Simulation summary

NaTlPuF₆ (P3̄1c) / r²SCAN / splitting between the top valence band and the next same-spin band: 0.00 eV / absolute energy difference between the majority- and minority-spin VBMs: 1.21 eV
Sr₂Rh₁₂Ge₇ (P6̄) / r²SCAN / worst-axis ρ_0λ: 41.9 ×10⁻¹⁶ Ω m²
Ca₂Pd₂Zn₁₅ (R3̄m) / r²SCAN / bare intraband plasma frequency ħω_p: 4.39 eV / minimum principal-axis bare plasma energy ħω_p,min: 3.95 eV / first (lowest) plasmon energy: 11.66 eV / Q_LSP (−ε′/ε″) at 633 nm: 0.98 / fraction of incident sunlight absorbed by an opaque specimen: 26 % / daylight transmission at 10 nm thickness: 25 %
Rb₃Sc₂NpS₆ (C2/m) / r2SCAN+rVV10 / largest sphere-integrated spin magnetisation: 3.60 Bohr magnetons
SrY₄Si₃O₁₃ (P6₃) / r²SCAN / mean Bader charge on strontium atoms: 1.63 e / mean Bader charge on yttrium atoms: 2.30 e / mean Bader charge on silicon atoms: 3.30 e / mean Bader charge on oxygen atoms: -1.60 e
BaBePH (P3m1) / HSE / computed smallest direct band-gap energy E_g,dir: 2.77 eV / computed band gap including spin-orbit coupling: 2.07 eV
Sr2PdAu7 (P-4m2) / r²SCAN / Pd 4d orbital occupancy per atom: 9.5 / centroid of the occupied Pd 4d PDOS (E_F = 0): -2.09 eV / Au 5d orbital occupancy per atom: 9.8 / centroid of the occupied Au 5d PDOS (E_F = 0): -4.35 eV
V₆GaSi (Pm3̄) / r²SCAN / L* value: 82 / a* (CIELAB colour): 0.00 / b*: 1 / chroma (C*_ab): 1
Hf₃Ru₂Zn (P4/mmm) / r²SCAN / absorptive part ε_2 of the interband dielectric function averaged from 800 to 2500 nm: 32
La₈NiCu₂ (C2/m) / r²SCAN / bare intraband plasma frequency ħω_p: 2.43 eV / minimum principal-axis bare plasma energy ħω_p,min: 1.86 eV / first (lowest) plasmon energy: 10.68 eV / Q_LSP (−ε′/ε″) at 633 nm: 0.44 / fraction of incident sunlight absorbed by an opaque specimen: 34 % / daylight transmission at 10 nm thickness: 21 %
FeTa₂S₄ (P3̄m1) / r2SCAN+rVV10 / electronic density of states at the Fermi level N(E_F): 0.30 per eV per atom
Ti₂PtZn₂ (I4/mmm) / r²SCAN / shear modulus: 80.2 GPa / modulus of elasticity in tension: 201 GPa / Poisson's ratio ν: 0.26 / theoretical density: 9.27 g/cm^3 / bulk modulus B: 137 GPa / universal anisotropy: 0.58
Sc2Zr3Ru2 (C2/m) / r²SCAN / electronic density of states at the Fermi level N(E_F): 0.97 per eV per atom
Ca₃PuTe₄ (P4/mmm) / r2SCAN+rVV10 / cell volume per atom: 31.9 Å3/atom
Am₄S₇ (P4̄2m) / r²SCAN / mean Bader atomic volume of americium: 19.4 Å³ / mean Bader atomic volume of sulfur: 23.7 Å³
Rb₄AuOBr (I4mm) / r2SCAN+rVV10 shifted to the HSE06 gap / long-wavelength refractive index: 1.81 / high-frequency dielectric constant: 3.29 / refractive index at a wavelength of 589 nm: 1.91 / birefringence Δn at long wavelengths: 0.066 / birefringence at 589 nm: 0.263 / direct absorption onset at α = 1 μm⁻¹: 1.63 eV
C10H18O7 (P21) / r2SCAN+rVV10 / electron effective mass m_e* along the b direction: 4.5 m0 / m_e*[100]: 9.7 m0
BiF₃ (Imm2) / HSE / computed band gap: 6.58 eV
C₁₄H₁₁ClN₄O₂S (P1̄) / r2SCAN+rVV10 / hole mass 7° off [111̄]: 7.3 m0 / hole effective mass m_h* at 13° from [100]: 37 m0
BaIn₂Si₂ (Cmcm) / r²SCAN / B_0: 50 GPa
MgV₈(PO₄)₁₂ (P1) / r2SCAN+U / 300 K effective density of valence-band states N_V: 3.5e+20 cm^-3 / splitting between the top valence band and the next same-spin band: 0.00 eV / absolute energy difference between the majority- and minority-spin VBMs: 1.02 eV
SrLaAgSe₃ (Cmcm) / r2SCAN+rVV10 shifted to the HSE06 gap / long-wavelength refractive index: 2.56 / high-frequency dielectric constant: 6.53 / refractive index at a wavelength of 589 nm: 2.77 / birefringence Δn at long wavelengths: 0.037 / birefringence at 589 nm: 0.044 / direct absorption onset at α = 1 μm⁻¹: 2.74 eV
ZrRhP (P2₁/m) / r²SCAN / cell volume per atom: 15.3 Å3/atom
Y₄InSnO (Cmcm) / r²SCAN / electric field gradient (EFG) V_zz at oxygen nuclei: 2.75 ×10²¹ V/m² / EFG asymmetry parameter η at the O site: 0.01 / O NQCC (absolute value): 1.70 MHz / frequency of the uppermost O NQR line: 0.511 MHz